## gas-phase dissociation MoO2Cl2(OMe2)⁺ (in loosely held pieces) → MoO2Cl(OMe2) + Cl⁺
ωB97M-V//ωB97X-D3(BJ) results
remark: not checked against measurements
dissociation energy at 0 K: 6.58 eV

## a-In–Ga–Zn–O with cation ratio In:Ga:Zn = 3:1:1, O atom (neighbours Ga at 1.87 Å (which has 4 O), Ga at 1.91 Å (4 O), In at 2.22 Å (6 O), In at 2.46 Å (6 O); 2.22 Å from the defect) at an O vacancy (charge +2; the missing O was bonded to 1 In and 2 Ga; nearest metals Ga at 2.0 Å, In at 2.1 Å, Ga at 2.3 Å, Zn at 2.7 Å and In at 3.4 Å)
LAK with a full core hole on r²SCAN geometries results
remark: such values missed their lab check; a learned potential made the glass
O K-edge XAS onset shift vs. the same atom in the defect-free structure: 0.07 eV
ΔE$_{centroid}$ (O K-edge XAS, relative to the same atom without the defect): -0.14 eV

## orthorhombic HfO$_{2}$ [Pca2$_{1}$], O$_{\mathrm{i}}$–H$_{\mathrm{i}}$ center, charge +1, at a 3-fold site of O, C1 symmetry, local vibrational mode: the 2nd highest of 4, mainly a stretch of O-O
r2SCAN meta-GGA results
remark: its lab check passed, but had no case like this; the structure may be metastable in r2SCAN
ν$_{harm}$: 977 1/cm
¹⁸O-labelled mode wavenumber in the harmonic approximation (label replacing the ¹⁶O of the defect): 951 1/cm
localized-mode frequency in the harmonic approximation with an O at 1.45 Å from the defect's O labeled as ¹⁸O rather than ¹⁶O: 948 1/cm

## the gas-phase dissociative ionization e⁻ + MoCp2(OMe) → MoCp(OMe)⁺ + Cp + 2 e⁻
r²SCAN-D4//ωB97X-D3(BJ) results
remark: not checked against measurements
thermodynamic threshold (T = 0 K): 8.95 eV

## cubic Pt [Fm$\bar{3}$m], migration of the F interstitial
PBEsol + harmonic transition-state theory on rescaled r²SCAN geometries and vibrations results
remark: not checked against measurements; run without spin, though r2SCAN would give the crystal moments; most of the impurity would be trapped at vacancies, so a measured diffusivity would be lower
log10 of the diffusion coefficient in m²/s at 100 °C: -16.1
log10 of the diffusion coefficient in m²/s at 400 °C: -11.7
log10 of the diffusion coefficient in m²/s at 800 °C: -9.7
activation energy for diffusion from the Arrhenius slope at 400 °C: 0.73 eV
log₁₀ of the diffusivity prefactor in m²/s at 400 °C: -6.3

## a-In–Ga–Zn–O with cation ratio In:Ga:Zn = 2:2:1, O atom (bonded to 1 In, 1 Ga and 1 Zn at 1.86 to 2.15 Å), melt-quench model no. 5, without defects
r2SCAN meta-GGA results
remark: such values missed their lab check; a learned potential made the glass
¹⁷O QCC (C_Q): 5.97 MHz
asymmetry parameter of the nuclear quadrupole interaction: 0.71

## reaction MoCp(CO)2* → Mo(CO)2* + (Cp)* on Mo(110)
r²SCAN+rVV10//rev-vdW-DF2 results
remark: this method puts whole depositions too far uphill
reaction energy relative to isolated adsorbed species, without coadsorbate interactions: 0.62 eV

## O interstitial in low-density amorphous InGaZnO$_{4}$ (5.53 g/cm³), at a site where it rests at charge 0 as a peroxide ion, with O bonded to Zn at 2.00 Å, Ga at 2.05 Å, In at 2.38 Å, and O bonded to Zn at 1.97 Å, Zn at 2.11 Å, Fermi level at the conduction band minimum, against ½O2
HSE06 hybrid DFT results
remark: a learned potential made the glass; not checked against measurements, and a related check on crystals missed; one site in one model
defect formation energy, q = 0: 1.00 eV

## HfO$_{2}$ in the tetragonal P42/nmc phase with 3.12% anion-site N substitution and compensating vacancies on 1.56% of the O sites, lattice-matched to the (111) plane of the polar phase at +2% biaxial strain, in its own lowest-energy orientation, Hf$_{32}$O$_{61}$N$_{2}$ supercell
r²SCAN+rVV10 results
remark: this method missed its lab check; the tetragonal cell is distorted, and is tetragonal only on average
mean static dielectric constant at fixed strain: 26.6
static relative permittivity perpendicular to the film plane, strain held fixed, 4-fold axis inclined about 55° to the normal: 24.6
minimum principal static dielectric constant (clamped, constant strain): 20.0
intermediate principal component of the static permittivity tensor (clamped): 29.0
largest principal low-frequency dielectric constant, clamped (fixed strain): 30.8

## gas-phase dissociative attachment (e + BH(NH$_{2}$)$_{2}$ → NH$_{2}$⁻ + BH(NH$_{2}$))
CCSD(T)//ωB97X-D3(BJ) results
remark: not checked against measurements
thermodynamic threshold (T = 0 K): 4.75 eV

## Ca adatom on free-standing monovacancy graphene (one C atom missing)
r²SCAN+rVV10 results
remark: this method missed its lab check
binding energy at the most stable site, relative to the free atom (positive = bound): 3.66 eV
penetration transition-state energy vs. free atom: 2.28 eV
energy at the most stable site relative to bulk Ca: -1.42 eV
transition-state energy for passing through the sheet, relative to bulk Ca: 4.52 eV
energy of the lowest-energy site referenced to the adatom on the pristine sheet: -2.47 eV
saddle-point energy for permeation through the sheet, relative to an adatom on the pristine sheet: 3.48 eV

## CH$_{4}$(ads) on freestanding ML-MoS$_{2}$, molecularly adsorbed at 0.72 per nm²
HSE06-D3//r²SCAN+rVV10 results
remark: not checked against measurements
E$_{ads}$ (negative for stable adsorption): -0.17 eV

## 3C-SiC [F-43m], Ta on C's site, charge +3, Ta relaxed off the site, like an interstitial beside a vacancy
r2SCAN meta-GGA results
off-centre shift of tantalum relative to the lattice site: 1.38 Å

## clean TiN(100), tetrakis(dimethylamido)zirconium adsorbed on a full inhibitor layer of acetylacetone (enol) (bound by Hacac → C5H7O2* + ½ H2; 3.4 per nm²), 1.78 nm² surface unit cell, gas-phase pressure of 10 Pa
transition-state theory on rev-vdW-DF2//r²SCAN+rVV10 results
remark: not checked against measurements; its electronic state is in doubt; with estimated vibrations
log10 of the fractional coverage of physisorbed or chemisorbed intact molecules in equilibrium with the gas at 250 °C, not counting reactions: -10.2

## TiO$_{2}$:Al (rutile, 2 Al_Ti + 1 V_O in 16 f.u.), lowest arrangement found, stress-free, space group Fmm2, the ideal rutile cell's axes a ≤ b, single domain at 0 K and fixed strain
DFT-LDA results
remark: the same calculation in r2SCAN+rVV10 missed its lab check; functionals disagree on whether it's polar; the cell is polar, so this may be a frozen ferroelectric's response; undoped rutile TiO2 comes out much too soft
ε$_{r}$ along c between E = −1 and +1 MV/cm: 206
induced polarization ΔP$_{c}$ (E ∥ c, 1 MV/cm): 18.14 μC cm⁻²
stored energy density at 1 MV/cm along the c axis: 6.93 J/cm³

## OH-terminated amorphous Ta$_{2}$O$_{5}$ (4.7 OH nm⁻²), reaction [C4H9O3P]H* + Ru(EtCp)2 → [C4H9O3P]Ru(EtCp)* + EtCpH (Ru(EtCp)2 = bis(ethylcyclopentadienyl)ruthenium) at a full inhibitor layer of butylphosphonic acid (bound by BuPO3H2 + OH* → PC4H10O3* + H2O; 4.7 per nm²), 1.27 nm² surface unit cell, gas-phase pressure of 10 Pa
transition-state theory on optB88-vdW//r²SCAN+rVV10 results
remark: not checked against measurements; from a constrained structure, not a true saddle; one patch of a glass that a learned potential made; the slab has a lower form; with estimated vibrations
Arrhenius activation energy of the reaction from the adsorbed state at 250 °C: 5.91 eV
log10 of the rate constant from the adsorbed state in s⁻¹ at 250 °C: -44.8
log10 of the reactive sticking coefficient at 250 °C: -55.1